Calculated properties

formula & space group & case & functional & remark & result \\
\hline
tetragonal HfTaMn$_{2}$ (101) surface & P4/mmm & half a layer of Ta termination above Mn & r2SCAN & - & isotropic surface stress f (tensile positive) 0.6 N/m \\
triclinic WSb$_{2}$O$_{6}$ (001) surface & P$\bar{1}$ & 4 O termination above 4 Sb, from the bulk band edges & HSE06 & - & CBM depth below vacuum 5.23 eV \\
Y3CuGeS7 & P63 & F on S's site, site 6c at 0.1 0.26 0.55, in the growth that favours it most & r²SCAN with HSE06 band edges & further charges may be stable & formation energy in the +1 charge state with the Fermi level at the valence band maximum 0.16 eV; formation energy in the -1 charge state with the Fermi level at the valence band maximum 4.66 eV \\
tetragonal ordered Fe$_{3}$Sn$_{0.5}$Si$_{0.5}$ (100) surface & P4/mmm & Fe$_{3}$Si termination above Fe$_{3}$Sn and, on the other side, Fe$_{3}$Sn termination above Fe$_{3}$Si & r2SCAN & - & average surface formation energy 1.88 J/m2; average of the principal surface stresses (mean of both faces, tension positive) 2.4 N/m \\
trigonal Al$_{2}$WO$_{6}$ (10$\bar{1}$0) surface & P$\bar{3}$1m & AlO$_{2}$ termination above WO$_{2}$ & r2SCAN & - & perpendicular relaxation of the outermost oxygen atoms away from the slab's central plane 0.04 Å; perpendicular relaxation of the outermost aluminum atoms away from the slab's central plane -0.23 Å \\
orthorhombic BaAl$_{4}$O$_{7}$ & Pmn2$_{1}$ & Si$_{\mathrm{Al}}$, on the 4b lattice site at 0.12, 0.68, 0.48 & HSE06 & - & (+/-) defect level above the top of the valence band 5.69 eV; (+/-) defect level below the bottom of the conduction band 0.37 eV \\
tetragonal Ca$_{2}$Bi (101) surface & I4/mmm & Ca termination above Bi, from the bulk band edges & HSE06 & - & ionization energy 2.67 eV \\
baddeleyite-type hafnium dioxide & - & H$_{\mathrm{i}}$–S$_{\mathrm{O}}$ & HSE06 & S_O–H_i(+7) is lower with its parts further apart; S_O–H_i(+7) may not be converged; a level of S_O–H_i may be missing & total magnetization for charge state q = +7 0 μ_B \\
orthorhombic TaPt$_{3}$ & Pmmn & V$_{\mathrm{Ta}}^{0}$, μ_Ta at the Ta-rich limit & r2SCAN & - & defect formation energy (no ionic relaxation) 4.15 eV; variation of the total magnetic moment 0.0 μ_B \\
monoclinic TiGeTe$_{6}$ & C2/m & Br$_{\mathrm{Te}}$, site multiplicity 4, Wyckoff letter i, coordinates 0.35, 0, 0.98 & r²SCAN+rVV10 with HSE06 band edges & further charges may be stable & (+/-) defect level above the top of the valence band 0.54 eV; (+/-) defect level below the bottom of the conduction band 0.02 eV \\
SrNiF6 & R-3m & self-trapped electron & r2SCAN & - & trapping energy E$_{trap}$ 1.05 eV; level position below the CBM 2.18 eV; lattice distortion energy 1.13 eV; barrier height for site-to-site hopping 0.33 eV \\
beta-dizirconium oxide phosphate (100) surface & - & 2 O termination above Zr$_{2}$O$_{5}$P$_{2}$, from the bulk band edges & HSE06 & - & ionization energy 8.99 eV \\